Simulation summary

Ba2Cu6P5 (space group I4/mmm, No. 139)
functional: r²SCAN
resistivity at 300 K of a square wire 8 nm wide in r2SCAN, with any correction for spin-orbit coupling: 32.2 μΩ cm
Drude lifetime of the electrons at 300 K in r2SCAN, with any correction for spin-orbit coupling: 10.5 fs
phonon-limited resistivity at 77 K by Ziman's formula in r2SCAN, with any correction for spin-orbit coupling: 4.27 μΩ cm
plasma energy in r2SCAN, with any correction for spin-orbit coupling: 4.13 eV
rise of the phonon-limited resistivity with temperature at 300 K in r2SCAN, with any correction for spin-orbit coupling: 0.369 % per K
ratio of the highest to the lowest resistivity by direction in r2SCAN, with any correction for spin-orbit coupling: 4.70

YTi2N3 (space group P-3m1, No. 164)
functional: r²SCAN
resistivity at 300 K of a square wire 8 nm wide in r2SCAN, with any correction for spin-orbit coupling: 46.2 μΩ cm
Drude lifetime of the electrons at 300 K in r2SCAN, with any correction for spin-orbit coupling: 5.9 fs
phonon-limited resistivity at 77 K by Ziman's formula in r2SCAN, with any correction for spin-orbit coupling: 3.41 μΩ cm
plasma energy in r2SCAN, with any correction for spin-orbit coupling: 5.00 eV
rise of the phonon-limited resistivity with temperature at 300 K in r2SCAN, with any correction for spin-orbit coupling: 0.425 % per K
ratio of the highest to the lowest resistivity by direction: 1.05

Zr4Al2S (space group I-42d), spin-orbit: if heavy
functional: r²SCAN
resistivity at 300 K of a square wire 8 nm wide in r2SCAN, with any correction for spin-orbit coupling: 97.0 μΩ cm

LaRuSi (space group P4/nmm, No. 129)
functional: r²SCAN
resistivity at 300 K of a square wire 8 nm wide in r2SCAN, with any correction for spin-orbit coupling: 54.4 μΩ cm
Drude lifetime of the electrons at 300 K in r2SCAN, with any correction for spin-orbit coupling: 7.4 fs
phonon-limited resistivity at 77 K by Ziman's formula in r2SCAN, with any correction for spin-orbit coupling: 9.76 μΩ cm
plasma energy in r2SCAN, with any correction for spin-orbit coupling: 3.53 eV
rise of the phonon-limited resistivity with temperature at 300 K: 0.358 % per K
ratio of the highest to the lowest resistivity by direction in r2SCAN, with any correction for spin-orbit coupling: 1.34

Nb2VC2 (space group C2/m, No. 12)
functional: r²SCAN
resistivity at 300 K of a square wire 8 nm wide in r2SCAN, with any correction for spin-orbit coupling: 37.9 μΩ cm
Drude lifetime of the electrons at 300 K: 12.6 fs
phonon-limited resistivity at 77 K by Ziman's formula in r2SCAN, with any correction for spin-orbit coupling: 2.40 μΩ cm
plasma energy in r2SCAN: 3.84 eV
rise of the phonon-limited resistivity with temperature at 300 K in r2SCAN, with any correction for spin-orbit coupling: 0.435 % per K
ratio of the highest to the lowest resistivity by direction in r2SCAN, with any correction for spin-orbit coupling: 1.54

Zr4MoN4 (space group I4/m)
functional: r²SCAN
resistivity at 300 K of a square wire 8 nm wide in r2SCAN, with any correction for spin-orbit coupling: 56.3 μΩ cm
Drude lifetime of the electrons at 300 K in r2SCAN, with any correction for spin-orbit coupling: 12.6 fs
phonon-limited resistivity at 77 K by Ziman's formula in r2SCAN, with any correction for spin-orbit coupling: 4.25 μΩ cm
plasma energy in r2SCAN, with any correction for spin-orbit coupling: 3.12 eV
rise of the phonon-limited resistivity with temperature at 300 K in r2SCAN, with any correction for spin-orbit coupling: 0.421 % per K
ratio of the highest to the lowest resistivity by direction: 2.82

Ni4Zn3Si (space group P4/mmm, No. 123)
functional: r²SCAN
resistivity at 300 K of a square wire 8 nm wide in r2SCAN, with any correction for spin-orbit coupling: 22.2 μΩ cm
Drude lifetime of the electrons at 300 K: 19.4 fs
phonon-limited resistivity at 77 K by Ziman's formula in r2SCAN, with any correction for spin-orbit coupling: 1.21 μΩ cm
plasma energy in r2SCAN: 5.48 eV
rise of the phonon-limited resistivity with temperature at 300 K in r2SCAN, with any correction for spin-orbit coupling: 0.370 % per K
ratio of the highest to the lowest resistivity by direction in r2SCAN, with any correction for spin-orbit coupling: 1.31

V2GaC MAX phase
functional: r²SCAN
resistivity at 300 K of a square wire 8 nm wide in r2SCAN, with any correction for spin-orbit coupling: 26.8 μΩ cm
Drude lifetime of the electrons at 300 K in r2SCAN, with any correction for spin-orbit coupling: 14.0 fs
phonon-limited resistivity at 77 K by Ziman's formula in r2SCAN, with any correction for spin-orbit coupling: 1.72 μΩ cm
plasma energy in r2SCAN, with any correction for spin-orbit coupling: 4.00 eV
rise of the phonon-limited resistivity with temperature at 300 K: 0.437 % per K
ratio of the highest to the lowest resistivity by direction in r2SCAN, with any correction for spin-orbit coupling: 2.46